Computed values

DD-RSH-CAM run on K2GeSe3 in P-1, interstitial H atom finished: (+1/−1) transition level above the valence band = 2.17 eV, (+1/−1) transition level below the conduction band = 1.47 eV
HSE06 run on α-GeTe in R3m, Ge on Te's site (remark: further charges may be stable) finished: (0/−1) acceptor level above the valence band = 0.00 eV, (0/−1) acceptor level below the conduction band = 0.73 eV, (−1/−2) double acceptor level above the valence band = 0.00 eV, (−1/−2) double acceptor level below the conduction band = 0.73 eV
HSE06 run on M'-LuTaO4, Ta-site W finished: (+1/0) donor level above the valence band = 3.72 eV, (+1/0) donor level below the conduction band = 2.04 eV, (0/−1) acceptor level above the valence band = 4.65 eV, (0/−1) acceptor level below the conduction band = 1.10 eV
DD-RSH-CAM run on MgP4 in P2_1/c, missing P atom, 4e (0.4, 0.61, 0.1) finished: (+1/0) donor level above the valence band = 0.70 eV, (+1/0) donor level below the conduction band = 0.54 eV, (0/−1) acceptor level above the valence band = 0.85 eV, (0/−1) acceptor level below the conduction band = 0.39 eV
DD-RSH-CAM run on AlN, interstitial Pd atom finished: (+4/+3) transition level above the valence band = 0.21 eV, (+4/+3) transition level below the conduction band = 6.26 eV, (+3/+2) triple donor level above the valence band = 0.62 eV, (+3/+2) triple donor level below the conduction band = 5.85 eV, (+2/+1) double donor level above the valence band = 1.93 eV, (+2/+1) double donor level below the conduction band = 4.54 eV
r2SCAN with HSE06 band edges run on Sn(SO3)2 in P2_1/c, interstitial H atom finished: (+1/−1) transition level above the valence band = 3.09 eV, (+1/−1) transition level below the conduction band = 1.29 eV
HSE06 run on bixbyite In2O3 in Ia-3, Al on In's site next to Zn on In's site (remark: the host may rearrange around Al_In–Zn_In(+1)) finished: (+1/0) donor level above the valence band = 0.65 eV, (+1/0) donor level below the conduction band = 1.96 eV
HSE06 run on β-Si3N4, O-Hf pair (O(i)–Hf(Si)) finished: (0/−2) transition level above the valence band = 2.34 eV, (0/−2) transition level below the conduction band = 3.44 eV